monoclinic HfO2 (P21/c), (010) surface, 10.3 Å film; HSE06@PBE; calculated bandgap energy: 3.23 eV; vs observed: bulk HfO2 (monoclinic, P21/c): band gap 5.8 eV